Computed values

compound & symmetry & case & method & electron effective mass [mₑ] \\
\hline
Cl1 F1 Pb1 & P63/mmc, #194 & +0.5% uniaxial strain along [0001] & PBE & 0.60 \\